Compound & System & Method & Remark & Adsorption energy of the unreacted molecule (negative = exothermic) [eV] & Reaction energy from the separated reactants to the separated products [eV] & Reaction energy before product desorption, relative to the separated reactants [eV] & Desorption energy of the volatile product [eV] \\
\hline
mono-F-terminated Si(100)-(2×1) (one F bonded to each dimer atom) & etch step (*Si)2(*SiF)Si• + HBr(g) → (*Si)2(*SiF)SiBr + H(g) (the dangling bond taking Br from HBr), surface area of 1.18 nm² per cell & HSE06-D3(BJ)//r2SCAN+rVV10 with a CCSD(T) cluster correction & not checked against measurements & -0.29 & 0.30 & 0.29 & 0.01 \\